At the r2SCAN meta-GGA level, CaYCuSi₃ (calcium yttrium copper silicide) (Fmmm) shows a density of states at the Fermi level of 0.34 per eV per atom.
At the r2SCAN meta-GGA level, Ta₄CoC₂ (tantalum cobalt carbide) (Cmcm) shows a density of states at the Fermi level of 0.52 per eV per atom.